DFT results

TaW2S4Se2 (Cm), sheet, 2 layers by SCAN+rVV10 -> calculated band gap 0.0 eV
AlTi2 (P63/mmc), (10-10) surface plane, 11.7 Å thick film by HSE06 (remark: doubtful: it includes the strain energy of another functional's geometry) -> surface energy 2.4 J/m2